SrMg2WN4 in Pmn21, neutral Mg vacancy, 32-atom cell, from the pure elements; DFT-r2SCAN; formation energy 6.26 eV